{"formula": "ScOs2", "sg": "P63/mmc", "xc": "DFT (PBEsol)", "computed energy gap [eV]": 0.00, "observed": "band gap 0 eV (C14, a metal, no gap)"}
{"formula": "ZrNbN₂", "sg": "No. 123", "case": "in the unit cell of HfZrN₂", "xc": "DFT (PBEsol)", "computed energy gap [eV]": 0.00}
{"formula": "SnMg₂SiN₄", "sg": "No. 40", "xc": "HSE06 hybrid DFT", "computed energy gap [eV]": 2.13}
{"formula": "Pt₃ZrSe₅Te₃", "sg": "No. 156", "xc": "HSE03", "computed energy gap [eV]": 0.00}
{"formula": "Bi₄Se₃Te₃", "sg": "No. 6", "xc": "HSE06 hybrid DFT", "computed energy gap [eV]": 1.13}
{"formula": "Ge₄S₃Se₅", "sg": "No. 5", "case": "-1% (001) biaxial strain", "xc": "PBE0@PBE", "computed energy gap [eV]": 3.44}
{"formula": "zinc-blende aluminium phosphide", "sg": "No. 216", "xc": "PBE0@PBE", "computed energy gap [eV]": 2.98, "observed": "band gap 2.45 eV (zincblende, 298 K, indirect)"}
{"formula": "TlMgCa₆", "sg": "No. 166", "case": "ε_biax = +3% in the (0001) plane, all other strains zero", "xc": "r2SCAN meta-GGA", "computed energy gap [eV]": 0.00}